First-principles data

When an O atom (bonded to 1 In, 1 Ga and 2 Zn; 3.49 Å from the defect) at an O vacancy (charge +2; the missing O was bonded to 1 In, 2 Ga and 1 Zn; nearest metals Zn at 2.4 Å, Ga at 2.5 Å, In at 2.8 Å, Ga at 2.9 Å and Ga at 3.5 Å) in amorphous In-Ga-Zn-O (In:Ga:Zn = 3:2:1) is calculated with HSE06 on r2SCAN geometries (remark: such values missed their lab check; a learned potential made the glass), the quadrupole coupling C_Q of ¹⁷O is -2.07 MHz.
We ran r2SCAN-D4/SMD//B3LYP-D4 on the breaking of the Ti-O bond in a cluster model of TiO2, TiF3-OTi(OH)3, on reaction with HCl in the aqueous phase (3 additional explicit water molecules, 1 M preassociated etchant, incoming ligand binds to the metal first) (remark: this method missed its lab check; the change with temperature is unreliable; the metal has fewer neighbors than in many solids, so may react far more easily than its film; the metal may hold too few waters; ωB97M-V's barriers on metals are below measured ones; forms with a further bridge, which can be much lower, were left out) and found that its log10 of the Eyring rate per bond in s⁻¹ (80 °C, 1 mol/L of preassociated etchant) is 4.2.
We ran detailed balance with unit sticking on r2SCAN+rVV10//rev-vdW-DF2 on HI adsorbed on Pt(111) (remark: the same calculation in rev-vdW-DF2 missed its lab check on binding energies; some starts fell apart, so it may be short-lived) and found that its log10 of the desorption rate constant in s⁻¹ (200 °C) is 5.6, its log10 of the desorption rate constant in s⁻¹ (300 °C) is 7.1 and its log10 of the desorption rate constant in s⁻¹ (400 °C) is 8.1.
We ran LAK + Landauer transport on Si at the Σ9 (221)[1-10] symmetric tilt boundary in body-centred cubic W (occupying W lattice sites, 1.11 solutes per nm²) (remark: the same calculation in r2SCAN missed its lab check on pure metals' clean boundaries; may not be converged) and found that its specific resistance added to the clean boundary's is 0.15 fΩ m², its specific resistance is 2.33 fΩ m², its mean electron reflection probability is 62.8 % and its Landauer conductance per area is 0.2696 ×10¹⁵ S/m².